DFT results

Sr2Au9Zn3 (C222) | r2SCAN+rVV10, with independent particles | thin-film extinction coefficient (k) at λ = 193 nm 1.40 | film refractive index at 193 nm 1.26 | thickness needed to block 193 nm light to OD 3 79 nm
Sc₃Zr₂N₄ (#12) | DFT (r2SCAN) | net spin moment 0.00 μ_B/atom